Calculated properties

monoclinic HfO₂ (P2₁/c, no. 14), tantalum-for-hafnium substitution, charge 0, spin 1/2, about C1 symmetry, nucleus: Hf with 7 O at 2.05 to 2.25 Å, 3.44 Å from the atom with the most spin by DD-PBE0 on HSE06 geometries -> Voronoi spin population of the atom 0.009 electrons
α-quartz SiO₂, complex of an arsenic-for-silicon substitution and a boron-for-silicon substitution, charge +1, spin 1/2, about C1 symmetry, nucleus: Si with 4 O at 1.60 to 1.65 Å, 3.32 Å from the atom with the most spin by r²SCAN on HSE06 geometries (remark: HSE06, which gave the structure, may spread the hole too far) -> Voronoi spin population of the atom -0.002 electrons
sinoite (Si₂N₂O), aluminum-for-silicon substitution, charge +1, spin 1, about C1 symmetry, nucleus: Al with 1 O at 1.67 Å and 3 N at 1.79 to 1.90 Å, part of the defect, 1.88 Å from the atom with the most spin by PBEsol on HSE06 geometries -> Voronoi spin population of the atom -0.004 electrons
diamond cubic Si (Fd-3m), interstitial F next to interstitial O, charge 0, spin 1/2, about Cs symmetry, nucleus: Si with 4 Si at 2.34 to 2.36 Å, 5.39 Å from the atom with the most spin, mean of 2 alike by r²SCAN on HSE06 geometries (remark: this charge is never the stable one) -> Voronoi spin population of the atom 0.031 electrons
4H-SiC, tungsten-for-silicon substitution, 4H polytype, charge +1, spin 1/2, on the quasi-cubic site of Si, about Cs symmetry, nucleus: Si with 4 C at 1.87 to 1.90 Å, 3.14 Å from the atom with the most spin, mean of 2 alike by PBEsol on HSE06 geometries -> Voronoi spin population of the atom 0.010 electrons
β-Si₃N₄ (P6₃/m, no. 176), nitrogen self-interstitial, charge 0, spin 1/2, about Cs symmetry, nucleus: Si with 4 N at 1.72 to 1.74 Å, 4.25 Å from the atom with the most spin, mean of 2 alike by DD-PBE0 on HSE06 geometries -> Voronoi spin population of the atom 0.003 electrons
sapphire (Al₂O₃), indium-for-aluminum substitution, charge +1, spin 1/2, about C1 symmetry, nucleus: Al with 6 O at 1.82 to 1.96 Å, 1.95 Å from the atom with the most spin by PBEsol on HSE06 geometries -> Voronoi spin population of the atom -0.002 electrons
ZB GaAs, arsenic vacancy, charge +2, spin 1/2, about C3v symmetry, nucleus: As with 4 Ga at 2.45 to 2.46 Å, 6.02 Å from the atom with the most spin, mean of 3 alike by DD-PBE0 on HSE06 geometries (remark: this charge is never the stable one) -> Voronoi spin population of the atom 0.008 electrons
HfZrO4 (Pc), F on O's site next to interstitial H, polar orthorhombic phase, Hf and Zr in alternate (001) planes, charge +1, spin 1/2, on the O site with 1 Hf and 2 Zr at a mean 2.11 Å, about C1 symmetry, nucleus: Zr with 7 O at 2.07 to 2.21 Å, 3.34 Å from the atom with the most spin by DD-PBE0 on HSE06 geometries (remark: this charge is never the stable one) -> Voronoi spin population of the atom 0.084 electrons
zincblende GaP (F4̄3m, no. 216), hydrogen in an interstitial position, charge 0, spin 1/2, about C3v symmetry, nucleus: Ga with 4 P at 2.36 Å, 3.87 Å from the atom with the most spin, mean of 3 alike by PBEsol on HSE06 geometries (remark: this charge is never the stable one) -> Voronoi spin population of the atom 0.015 electrons
monoclinic ZrO₂ (P2₁/c, no. 14), iron-for-zirconium substitution, charge +2, spin 3, about C1 symmetry, nucleus: Zr with 7 O at 2.04 to 2.28 Å, 3.13 Å from the atom with the most spin by DD-PBE0 on HSE06 geometries -> Voronoi spin population of the atom 0.001 electrons